We ran harmonic transition-state theory on rev-vdW-DF2 on the surface reaction Ru(CH2CHCHCH2)(CO)3_ads → Ru(CH2CHCHCH)(CO)3_ads + H_ads on Ru(0001) with 7.5 × 10¹⁴ cm⁻² of preadsorbed NH (in-plane cell area 1.59 nm²) (remark: this method missed its lab check on clean surfaces' barriers; a ligand is bound by another atom than usual; the layer has a lower arrangement that the search missed; may be too fast, as any rise to the separated fragments isn't counted) and found that its lg(k_fwd/s⁻¹) at 200 °C is 9.6, its lg(k_fwd/s⁻¹) at 300 °C is 10.2 and its lg(k_fwd/s⁻¹) at 400 °C is 10.5.